Simulation summary

The reaction GeH2* → GeH* + H* (decomposition of an adsorbed fragment; the group's H moves to a surface Si atom that is two bonds from its site) bridging the two atoms of one dimer (Si and Si) on otherwise clean Si(001)-(2×1) surface (2.36 nm² cell) was studied in r2SCAN+rVV10 (remark: the path was followed in a higher electronic state), where its zero-point correction to the reaction energy equals -0.01 eV.
Within r2SCAN+rVV10, the reaction PH3(g) → PH2* + H* (dissociative adsorption; PH2 goes to the Si atom and H to the Ge atom) at neighbouring atoms of two dimers in one row (bare Si and bare Ge) on clean Si(001)-2×1 (2.36 nm² cell) (remark: a state with two lone dangling bonds may have a lower, spin-polarized form) is found to have a zero-point correction to the reaction energy (from the separated reactants to the product) of 0.05 eV.